Simulation summary

We ran optB88-vdW//rev-vdW-DF2 on the reaction Ru(C2H5)Cp(CO)2* → Ru(CH3CH)Cp(CO)2* + H* on Ru(0001) precovered with 5.0 O per nm² (1.59 nm² cell) (remark: the same calculation in rev-vdW-DF2 missed its lab check on clean surfaces' barriers) and found that its activation barrier from the adsorbed reactant is 0.58 eV, its energy of the transition state relative to the gas-phase reactant is -1.52 eV and its energy of the transition state less that on the clean surface, both relative to the gas is 0.77 eV.